Calculated properties

[r²SCAN+U] trigonal La3CoGa2O9 (space group P-3m1, trigonal): V/N = 11 Å3/atom
[r2SCAN] Cu3Au-type Mn3Sb: V/N = 16 Å3/atom
[r²SCAN+rVV10] monoclinic UZrS4 (space group C2/m, monoclinic): V/N = 25 Å3/atom
[r2SCAN] hexagonal Zr6CoSe2 (space group P-62m, hexagonal): V/N = 19 Å3/atom
[r²SCAN+rVV10] Cs2CrU2S6 (space group C2/m): V/N = 30 Å3/atom
[r²SCAN+rVV10] Sr2PaNpS6 (space group P21/c): V/N = 26 Å3/atom
[r²SCAN+rVV10] rhombohedral Tl3Np3PuSe8 (space group R-3m, rhombohedral): V/N = 31 Å3/atom
[r2SCAN] rhombohedral Sc4PdZnGa2 (space group R-3m, rhombohedral): V/N = 18 Å3/atom